DFT results

amorphous In-Ga-Zn oxide (In:Ga:Zn = 2:1:2), O atom (neighbours Zn at 2.00 Å (which has 4 O), Zn at 2.08 Å (6 O), In at 2.11 Å (5 O), In at 2.16 Å (5 O); 2.46 Å from the defect) at an O vacancy (charge +2; the missing O was bonded to 2 In and 1 Zn; nearest metals In at 2.3 Å, Zn at 2.6 Å, Zn at 2.8 Å, In at 2.9 Å and Zn at 3.2 Å); r²SCAN with a full core hole (remark: such values missed their lab check; a learned potential made the glass); O K-edge onset energy relative to that of the same atom in the defect-free cell -0.58 eV; change in oxygen K-edge X-ray absorption centroid energy from that of the same atom without the defect -0.41 eV
amorphous-phase ZnSnO3, reaction Sn-O + NH3 → Sn-NH2 + H-O of one molecule with one Sn-O bond, at one typical 2.06 Å bond of the attacked SnO6 unit, leaving-group O attached to 2 Zn and 2 Sn, its other bonds at 91°, 98° and 104° to this one; r²SCAN+rVV10 (remark: not checked against measurements; a learned potential made the glass; other bonds change too; the search is unsure in glasses with a metal; includes a lasting rearrangement of the glass); pre-reactive complex energy relative to the separated reactants (free molecule and empty glass) 1.33 eV